According to r²SCAN, InGa3As4 (space group Pmm2) (-0.5% biaxial strain in the (010) plane) has a lowest ω_opt(Γ) (< 0 if imaginary) of 58.33 cm-1.